Simulation summary

[r²SCAN+rVV10] I4/mmm NbGa3(101) on P6222 NbSi2(10-11): work of separation = 3.05 J/m², shortest distance across = 2.36 Å, contact potential = -0.04 eV